First-principles data

When a Zn atom (bonded to 4 O; 3.87 Å from the defect) at an O vacancy holding one H (charge -1; as H on metal; the missing O was bonded to 2 In and 1 Ga; nearest metals In at 1.9 Å, Ga at 1.9 Å, In at 2.1 Å, Zn at 3.9 Å and Zn at 3.9 Å) in low-density a-InGaZnO4 model with ρ = 5.53 g·cm⁻³ is calculated with HSE06 on r²SCAN geometries (remark: such values missed their lab check; a learned potential made the glass; metals trap two of the electrons, and in HSE06 such forms are almost never as stable as charge +1), the ⁶⁷Zn quadrupole coupling constant (C_Q) is 24.6 MHz.